Calculated properties

GLLB-SC predicts that Sc$_3$BiTe$_5$Se [P2$_1$/m] has a computed band gap of 1.11 eV.
HSE06 hybrid DFT predicts that TaRuCu$_4$ [F-43m] has a computed band gap of 0.00 eV.